Simulation summary

K2NaScF6 in I4/m
functional: r2SCAN
enthalpy of formation: -3.58 eV/atom

NiRh4Zn5 in P4/mmm
functional: r2SCAN
enthalpy of formation: -0.41 eV/atom

Pd2PtGa in P4/mbm
functional: r2SCAN
enthalpy of formation: -0.48 eV/atom

CaSc3(BO3)4 in R32
functional: r2SCAN
enthalpy of formation: -3.09 eV/atom

NiV2Te5 in Cmcm
functional: r²SCAN+rVV10
enthalpy of formation: -0.37 eV/atom

Ca3Ni2Rh2As4 in P-3m1
functional: r2SCAN
enthalpy of formation: -0.88 eV/atom

MgRhIrZn in F-43m
functional: r2SCAN
enthalpy of formation: -0.34 eV/atom

SrSn2Bi in P4/mmm
functional: r²SCAN+rVV10
enthalpy of formation: -0.43 eV/atom

Ca2ScUS6 in P21/c
functional: r2SCAN
enthalpy of formation: -2.07 eV/atom

Zr4Co2Zn5 in P2/m
functional: r2SCAN
enthalpy of formation: -0.25 eV/atom

NaBiH2F8 in P-1
functional: r²SCAN+rVV10
enthalpy of formation: -2.10 eV/atom

Cu6CoF12 in P-1
functional: r²SCAN+U
enthalpy of formation: -1.77 eV/atom